Calculations on electrons as charge carriers in orthorhombic BZO (space group Imma, No. 74) with HSE06 + spin-orbit coupling yield a Seebeck coefficient at 900 K (doping 1e+18 per cm³) of -689 μV/K, a Seebeck coefficient at 900 K (doping 1e+19 per cm³) of -491 μV/K, a Seebeck coefficient at 900 K (doping 1e+20 per cm³) of -297 μV/K and a Seebeck coefficient at 900 K (doping 1e+21 per cm³) of -129 μV/K.